With DFT-LDA, we obtain for the (100) surface of Fe2CoNi [Imm2] (4.9 Å film) (remark: doubtful: it includes the strain energy of another functional's geometry) a γ_surf of 3.1 J/m².